Calculated properties

amorphous InGaZnO₄ with a low mass density of 4.75 g cm⁻³, O atom (bonded to 2 In, 1 Ga and 1 Zn; 2.87 Å from the defect) at an O vacancy (charge +2; the missing O was bonded to 1 In, 1 Ga and 1 Zn; nearest metals Ga at 2.1 Å, In at 2.5 Å, Zn at 2.5 Å, In at 3.3 Å and Ga at 3.4 Å); r²SCAN (remark: such values missed their lab check; a learned potential made the glass); nuclear quadrupole coupling constant C_Q of ¹⁷O: 3.59 MHz; electric-field-gradient (EFG) asymmetry η: 0.54